Simulation summary

| formula | system | method | remark | additional specific resistance due to the solute [fΩ m²] | resistance-area product [fΩ m²] | 1 − T̄ (T̄ = mean electron transmission probability) [%] | Landauer G/A [×10¹⁵ S/m²] |
|---|---|---|---|---|---|---|---|
| fcc Cu Σ9 (221)[1-10] symmetrical tilt grain boundary containing C | interstitial site, solute coverage 2.61 atoms/nm² | r2SCAN + Landauer transport | this method missed its lab check on pure metals' clean boundaries | 0.158 | 0.407 | 31.7 | 0.7789 |
| Ag impurity at the bcc Mo Σ9 (114)[1-10] symmetric tilt GB | Mo-site substitution, solute areal density 1.19 nm⁻² | r2SCAN + Landauer transport | this method missed its lab check on pure metals' clean boundaries; may not be converged | 0.033 | 0.924 | 53.2 | 0.5757 |
| P at a (10-13)[1-210] STGB in hcp Ru | Ru-site substitution, solute areal density 1.5 nm⁻² | LAK + Landauer transport | the same calculation in r2SCAN missed its lab check on pure metals' clean boundaries; may not be converged | 0.088 | 0.407 | 41.9 | 1.030 |